{"compound": "Ag₇Cu", "space_group": "Pmmm, no. 47", "method": "DFT-LDA", "remark": "doubtful: it includes the strain energy of another functional's geometry", "ΔEf [eV per atom]": 0.1}
{"compound": "RbVS₂", "space_group": "R3̄m, no. 166", "method": "PET-OMat-S (machine-learned potential)", "ΔEf [eV per atom]": -1.0}
{"compound": "ZnAg₂SnS₄", "space_group": "I222, no. 23", "method": "PET-OMAD-S (machine-learned potential)", "remark": "doubtful: it relaxed to a cell whose proportions differ from the given one's by over 8%", "ΔEf [eV per atom]": -0.3}
{"compound": "AgAlTiS4", "space_group": "C2", "method": "r2SCAN meta-GGA", "ΔEf [eV per atom]": -1.1}